[r²SCAN+rVV10] triclinic Cd8Hg3AgSe12 (space group No. 1): E_form = -0.52 eV/atom